r²SCAN run on Lu6CN2 in C2/m finished: elastic Debye temperature = 280.1 K
r²SCAN run on WHg3N4 in I-42m, uniaxially strained by +2% along [001] finished: volume = 16.2 Å³ per atom
WC run on B19 PtTi in Pmma finished: density of states within about 0.2 eV of the Fermi level = 1.013 states/eV per atom, mean Fermi velocity = 3.327 10⁵ m/s
r²SCAN run on Rh2LaSi2 in I4/mmm finished: volume = 17.6 Å³ per atom
GGA-PBEsol run on SnSi7C2Ge6 in R3m, +1.6% biaxial strain in the (0001) plane, other dimensions held finished: computed band gap = 0.00 eV
PET-OMat-S (machine-learned potential) run on Ge6S2SeTe3 in C2/m finished: energy of formation = -0.11 eV per atom
EAM (force field) run on Co5Pd4Fe4 in I4/m (remark: without LO-TO splitting) finished: top optical phonon = 260 cm⁻¹
optPBE-vdW run on Ta2ZrSiC4 in R3m finished: density of states within about 0.2 eV of the Fermi level = 0.212 states/eV per atom
HSE run on UAuSb2 in P4/nmm, +2% biaxial strain in the (001) plane finished: density of states within about 0.4 eV of the Fermi level = 0.468 states/eV per atom
GGA-PBEsol run on InAl4PAs4 in Imm2 finished: transverse speed of sound in a polycrystal = 3.070 km/s, elastic Debye temperature = 356.2 K
GGA-PBEsol run on BiLaNa2Se4 in P2/m finished: lattice constant a = 7.342 Å, lattice constant b = 4.254 Å, lattice constant c = 7.352 Å, density = 5.447 g/cm³, mean distance to the nearest neighbour = 2.969 Å, β of the conventional cell = 109.6 °
HSE run on lead pyrotantalate in C2/m finished: computed band gap = 4.13 eV
AM05 run on Co3Ru2Si10 in R-3m finished: density of states within about 0.4 eV of the Fermi level = 0.360 states/eV per atom
PET-OMat-S (machine-learned potential) run on AuZn5 in P21/m finished: shear modulus (Hill average) = 17.06 GPa, Young's modulus (Hill average) = 47.13 GPa, Poisson's ratio (Hill average) = 0.381, longitudinal speed of sound in a polycrystal = 3.104 km/s, transverse speed of sound in a polycrystal = 1.361 km/s, elastic Debye temperature = 182.6 K
r²SCAN run on Pb2ZnPtO6 in R3, R3 atomic arrangement with 40% mixed pairs (remark: doubtful: it includes the strain energy of another functional's geometry) finished: energy relative to the R3 order with 68% unlike pairs = -18.26 meV/atom
r²SCAN run on Ag2Cu2Rh3 in Amm2 finished: density = 10.90 g/cm³, mean distance to the nearest neighbour = 2.647 Å, lattice constant a = 3.832 Å, lattice constant b = 3.832 Å, lattice constant c = 27.05 Å